With r²SCAN, we obtain for a neutral vacancy on the Mg sublattice (VMg) in magnesium lanthanum germanide MgLa₂Ge₂ (space group P4/mbm, no. 127) (30-atom cell) a DOS within ~0.4 eV of E_F of 0.421 states/eV per atom.
Calculations on a neutral Pt interstitial (Ptᵢ) in titanium platinum silicide Ti₃Pt₄Si₄ (space group C2/m, no. 12) (33-atom cell) with SCAN yield a DOS within ~0.4 eV of E_F of 0.539 states/eV per atom.
With vdW-DF3-opt2, we obtain for AuAg₂In₂ intermetallic (space group Fmm2, no. 42) a DOS within ~0.4 eV of E_F of 0.300 states/eV per atom.
Calculations on a Cd atom occupying an Au lattice site (CdAu) in BaCa₂Au₂ intermetallic (space group I4/mmm, no. 139) (1 in 10) with vdW-DF2 yield a DOS within ~0.4 eV of E_F of 0.843 states/eV per atom.
With AM05, we obtain for a neutral Sc-on-Pt antisite (next to 12 Pt) in ScPt7 (space group Fm-3m) (32-atom cell) a DOS within ~0.4 eV of E_F of 0.955 states/eV per atom.
Calculations on an As atom occupying a Ge lattice site (AsGe) (4-fold site) in strontium iridium indium germanide Sr₂Ir₄InGe₃ (space group C222, no. 21) (1 in 9) with r²SCAN-L yield a DOS within ~0.4 eV of E_F of 0.458 states/eV per atom.
With GGA-PBEsol, we obtain for a Rh atom occupying a Pt lattice site (RhPt) in Pt₃In₂ intermetallic (space group P6₃/mmc, no. 194) (1 in 24) a DOS within ~0.4 eV of E_F of 0.292 states/eV per atom.
With DFT-LDA, we obtain for TaCr₂ intermetallic (space group Fd3̄m, no. 227) a DOS within ~0.4 eV of E_F of 1.092 states/eV per atom.
Calculations on the zirconium aluminum indium nitride Zr₆Al₂InN₃ (space group Cmcm, no. 63) with vdW-DF-cx yield a DOS within ~0.4 eV of E_F of 0.384 states/eV per atom.
Calculations on a Rh atom occupying a Co lattice site (RhCo) in iron cobalt silicide FeCoSi (space group P6̄2m, no. 189) (1 in 9) with GGA-PBEsol yield a DOS within ~0.4 eV of E_F of 0.886 states/eV per atom, a spin polarization near the Fermi level of -50.60 %, a total spin magnetic moment of the cell of 24.23 μ_B and a maximum site-projected spin moment of 2.356 μ_B.
Calculations on a neutral vacancy on the Sc sublattice (VSc) (14-fold site) in Sc₃CoCu₂ intermetallic (space group Cmmm, no. 65) (24-atom cell) with HISS yield a DOS within ~0.4 eV of E_F of 0.613 states/eV per atom, a spin polarization near the Fermi level of -8.33 %, a total spin magnetic moment of the cell of 1.236 μ_B and a maximum site-projected spin moment of 1.771 μ_B.
Calculations on the (110) surface plane of yttrium aluminum nitride Y₃AlN (space group Cmcm, no. 63) (10.2 Å film) with DFT-LDA yield a DOS within ~0.4 eV of E_F of 0.845 states/eV per atom.
Calculations on Mg2FeGa3 (space group P63/mmc) with optB88-vdW yield a DOS within ~0.4 eV of E_F of 0.635 states/eV per atom, a spin polarization near the Fermi level of -30.98 % and a maximum site-projected spin moment of 1.241 μ_B.
With mTASK, we obtain for a Hf atom occupying an Y lattice site (HfY) in Y₂CoIn₈ intermetallic (space group Cmmm, no. 65) (1 in 6) a DOS within ~0.4 eV of E_F of 0.356 states/eV per atom.
With HSE, we obtain for Hf substituting for Nb in Nb6RhAu (space group Pm-3) (1 in 24) a DOS within ~0.4 eV of E_F of 0.694 states/eV per atom.
With GGA-PBEsol, we obtain for IrPtGe (space group F-43m) a DOS within ~0.4 eV of E_F of 0.338 states/eV per atom.
With GGA-PBEsol, we obtain for a Cr atom occupying a Mo lattice site (CrMo) (14-fold site) in TiNb₂Mo₄Al intermetallic (space group R3̄m, no. 166) (1 in 16) a DOS within ~0.4 eV of E_F of 0.980 states/eV per atom, a spin polarization near the Fermi level of -1.09 %, a total spin magnetic moment of the cell of 0.853 μ_B and a maximum site-projected spin moment of 0.948 μ_B.
With HSE, we obtain for a neutral Nb-on-Mo antisite (site 4 of 4) in NbMo15 (space group Pm-3m) (32-atom cell) a DOS within ~0.4 eV of E_F of 0.418 states/eV per atom.
With DFT-LDA, we obtain for Bi substituting for Hf in Hf2Ge (space group I4/mcm) (1 in 16) a DOS within ~0.4 eV of E_F of 0.470 states/eV per atom.
With r²SCAN, we obtain for a Sb atom occupying a Si lattice site (Sb_Si) (site 5 of 5) in vanadium molybdenum silicide VMo₄Si₁₀ (space group I4/mmm, no. 139) (5% Sb) a DOS within ~0.4 eV of E_F of 0.169 states/eV per atom.
With HSE, we obtain for a neutral vacancy on the Co sublattice (VCo) (site 5 of 5) in Co₇Ni₅ intermetallic (space group Pmm2, no. 25) (36-atom cell) a DOS within ~0.4 eV of E_F of 0.301 states/eV per atom, a spin polarization near the Fermi level of -23.74 %, a total spin magnetic moment of the cell of 51.47 μ_B and a maximum site-projected spin moment of 2.176 μ_B.
Calculations on Sc₅Ga₃ intermetallic (space group C2/m, no. 12) with GGA-PBEsol yield a DOS within ~0.4 eV of E_F of 0.981 states/eV per atom.
Calculations on neutral antisite Rh on the Pd sublattice (RhPd) in RhPd₃ intermetallic (space group Pm3̄m, no. 221) (32-atom cell) with LDA (VWN) yield a DOS within ~0.4 eV of E_F of 1.688 states/eV per atom.
Calculations on LaPt2Ag3 (space group P6/mmm) with TM yield a DOS within ~0.4 eV of E_F of 0.354 states/eV per atom.